Calculated properties

formula & space group & functional & remark & energy relative to the R3m phase [meV per atom] \\
\hline
MgZnS2 & I-42d & OFR2 & - & -6.53 \\
AlTe (aluminum monotelluride) & P6$_3$/mmc & PBEsol+D3(BJ) & doubtful: it includes the strain energy of another functional's geometry & 188.5 \\
beta-germanium monotelluride & - & optB88-vdW & doubtful: it includes the strain energy of another functional's geometry & 17.91 \\
wurtzite GeC & P63mc & PET-MAD-S 1.6 (machine-learned potential) & - & 17.22 \\